ωB97M-V//ωB97X-D3(BJ) run on gaseous RhCp(CO)(PMe3), name: carbonyl(cyclopentadienyl)(trimethylphosphine)rhodium (remark: not checked against measurements) finished: VIE = 6.67 eV, adiabatic ionization energy = 6.29 eV